crystal	symmetry	functional	result
lanthanum cobalt germanide (LaCoGe3)	I4mm	DFT-r2SCAN	states at the Fermi level per eV per atom of its element (La 5d) 0.21; states at the Fermi level per eV per atom of its element (La 4f) 0.099; states at the Fermi level per eV per atom of its element (Co 3d) 0.63; states at the Fermi level per eV per atom of its element (Ge 4s) 0.040; states at the Fermi level per eV per atom of its element (Ge 4p) 0.21
cesium rubidium manganese fluoride (Cs2RbMn2F7)	I4/mmm	r2SCAN+U shifted to the HSE06 gap	refractive index at long wavelengths 1.54; electronic permittivity 2.36; refractive index at 589 nm 1.55; birefringence at long wavelengths 0.001; birefringence at 589 nm 0.001; Abbe number 74
Sc-Co-Ag-In compound Sc5Co2AgIn2	P4/mbm	DFT-r2SCAN	shear modulus 33.3 GPa; Young's modulus 88.2 GPa; Poisson ratio 0.32; density 5.77 g/cm³; hydrostatic bulk modulus 82.3 GPa; universal anisotropy index 0.66
Ti9C2O4	P-3c1	DFT-r2SCAN	plasma frequency 2.44 eV; rms Fermi velocity 2.44 ×10⁵ m/s; resistivity times mean free path 21.3 ×10⁻¹⁶ Ω m²; lowest plasma frequency 2.39 eV; highest plasma frequency 2.55 eV; resistivity times mean free path along best axis 19.3 ×10⁻¹⁶ Ω m²
Cs2NiBrCl6	I4/mmm	r2SCAN+U+rVV10	formation energy -1.23 eV/atom
Ta-W compound Ta9W	P21/m	DFT-r2SCAN	mean Bader basin volume (Ta) 17.6 Å³; mean Bader basin volume (W) 20.0 Å³
thallium neptunium chloride (Tl2NpCl6)	P21/c	r2SCAN+rVV10	site moments (Np) 2.86 μB
Ca2RhSb2	C2/m	r2SCAN+rVV10	interband ε2 (0.5 eV) 26; interband ε2 (0.75 eV) 22; interband ε2 (1 eV) 19; interband ε2 (1.25 eV) 17; interband ε2 (1.5 eV) 14; interband ε2 (2 eV) 11
calcium palladium silicide (Ca2PdSi3)	Fmmm	DFT-r2SCAN	elastic constant (C11) 188 GPa; elastic constant (C12) 33.9 GPa; elastic constant (C13) 66.6 GPa; elastic constant (C22) 90.3 GPa; elastic constant (C23) 34.0 GPa; elastic constant (C33) 189 GPa
strontium nickel boride (SrNi2B2)	Cmcm	DFT-r2SCAN	field gradient Vzz (Sr) -14.9 ×10²¹ V/m²; field gradient's asymmetry (Sr) 0.12; quadrupole coupling size (Sr) 110 MHz; highest NQR line (Sr) 18.3 MHz; field gradient Vzz (Ni) 3.79 ×10²¹ V/m²; field gradient's asymmetry (Ni) 0.67
sodium manganese fluoride (Na6MnF8)	Fm-3m	DFT-HSE06	sizes of the largest moments within atomic spheres (Mn) 4.25 μB
Mn-Rh compound Mn3Rh	Immm	DFT-r2SCAN	absorption of a small sphere in water (400 to 700 nm) 11 μm²/μm³; absorption of a small sphere in water (700 to 1350 nm) 3.9 μm²/μm³